Computed values

formula & space group & case & measured & method & remark & ΔH_f [eV/atom] \\
\hline
AsFe & P63/mmc & - & AsFe (westerveldite, Pnma): formation enthalpy -43.51 kJ/mol, or -0.2255 eV/atom (298.15 K) & PET-OMat-S (machine-learned potential) & - & -0.14 \\
Cu3Pd3Sn2 & R-3m & - & - & MACE-MPA-0 (machine-learned potential) & - & -0.27 \\
Co12Nd2P7 & P-6 & - & - & DFT-PBE & - & -0.76 \\
ordered Sn0.25Si1.75GeC & P3m1 & - & - & DFT-PBEsol & - & 0.27 \\
Nb2F & Fmmm & - & - & RPBE & doubtful: it includes the strain energy of another functional's geometry & -0.84 \\
cubic AlLaO3 & - & - & AlLaO3 (perovskite, R-3c): formation enthalpy -1801.6 kJ/mol (298 K) & DFT (LDA) & doubtful: it includes the strain energy of another functional's geometry & -3.66 \\
LaNaS2 & I41/amd & initial space group Fdd2, No. 43 & - & PBE+D3 & doubtful: it includes the strain energy of another functional's geometry & -2.00 \\
AgAu4InLa2 & R-3m & - & - & MACE-MPA-0 (machine-learned potential) & doubtful: it relaxed to a cell whose proportions differ from the given one's by over 8% & -0.66 \\
Pb2S6SbSc & Fm-3m & - & - & DFT-PBEsol & - & -0.43 \\
ordered WSnSe0.5Te3.5 & P3m1 & - & - & rev-vdW-DF2 & - & -0.02 \\
Ti2V2Si3Ge & Pm & - & - & DFT-PBE & - & -0.51 \\
BiCaFS2 & P4/nmm & - & - & r²SCAN+D4 & doubtful: it includes the strain energy of another functional's geometry & -2.01 \\